Calculated properties

Within DFT-PBEsol, orthorhombic MoW₂TaN₄ (Pmm2) is found to have a phonon-limited resistivity at 300 K of 34.3 μΩ cm.
Within DFT-r2SCAN, Ca3MgN (Pm-3m) is found to have a phonon-limited resistivity at 300 K of 17.3 μΩ cm.
tetragonal AlIr₂Ca₂Si (P4mm) was studied in DFT-PBEsol, where its phonon-limited resistivity at 300 K equals 25.9 μΩ cm.
Within DFT-PBEsol, Ti2NP (P63/mmc) is found to have a phonon-limited resistivity at 300 K of 18.1 μΩ cm.
tetragonal MgAg₅Ca (I4̄m2) was studied in DFT-r2SCAN, where its phonon-limited resistivity at 300 K equals 7.3 μΩ cm.
monoclinic MoWTaHf (Pm) was studied in DFT-r2SCAN, where its phonon-limited resistivity at 300 K equals 20.1 μΩ cm.
Within DFT-PBEsol, Y2ZnAl (Fm-3m) is found to have a phonon-limited resistivity at 300 K of 33.1 μΩ cm.
orthorhombic Mo₃NbTaHf (Cmm2) was studied in DFT-PBEsol, where its phonon-limited resistivity at 300 K equals 13.4 μΩ cm.
Within DFT-PBEsol, La4CSeS2 (P2/m) is found to have a phonon-limited resistivity at 300 K of 54.0 μΩ cm.
rhombohedral ordered Ti₃W₀.₅Mo₀.₅C₂ (R3m) was studied in DFT-PBEsol, where its phonon-limited resistivity at 300 K equals 45.2 μΩ cm.
Within DFT-PBEsol, YCu4Ag (F-43m) is found to have a phonon-limited resistivity at 300 K of 27.7 μΩ cm.
Within DFT-r2SCAN, tetragonal GaNi₂Mg (P4/mmm) is found to have a phonon-limited resistivity at 300 K of 8.6 μΩ cm.
hexagonal ordered Hf₀.₅Zr₀.₅B₂ (P6/mmm) was studied in DFT-PBEsol, where its phonon-limited resistivity at 300 K equals 4.9 μΩ cm.
rhombohedral Ru₂W₃Ta₂ (R3̄m) was studied in DFT-PBEsol, where its phonon-limited resistivity at 300 K equals 67.2 μΩ cm.
Within DFT-r2SCAN, Ti4C2AsSe (P-6m2) is found to have a phonon-limited resistivity at 300 K of 32.1 μΩ cm.
Within DFT-r2SCAN, cubic GaCu₇ (Fm3̄m) is found to have a phonon-limited resistivity at 300 K of 3.7 μΩ cm.
cubic PdCa₃Ba (Pm3̄m) was studied in DFT-PBEsol, where its phonon-limited resistivity at 300 K equals 42.3 μΩ cm.
tetragonal WTa₂Zr (P4/mmm) was studied in DFT-r2SCAN, where its phonon-limited resistivity at 300 K equals 38.8 μΩ cm.
trigonal CuAgZn (P3m1) was studied in DFT-PBEsol (remark: doubtful), where its phonon-limited resistivity at 300 K equals 4.5 μΩ cm.
Within DFT-PBEsol, tetragonal InAuSb (P4/nmm) is found to have a phonon-limited resistivity at 300 K of 14.4 μΩ cm.
Within DFT-r2SCAN, HfRhCuZn (I-4m2) is found to have a phonon-limited resistivity at 300 K of 60.3 μΩ cm.
cubic MoTi (Fd3̄m) was studied in DFT-PBEsol, where its phonon-limited resistivity at 300 K equals 25.0 μΩ cm.
trigonal W₂C (P3̄1m) was studied in DFT-PBEsol, where its phonon-limited resistivity at 300 K equals 38.7 μΩ cm. In experiments on W2C (phase not stated), the resistivity is 80 μΩ cm (approximate).
Within DFT-PBEsol, orthorhombic Mo₂TiSb (Ama2) is found to have a phonon-limited resistivity at 300 K of 38.4 μΩ cm.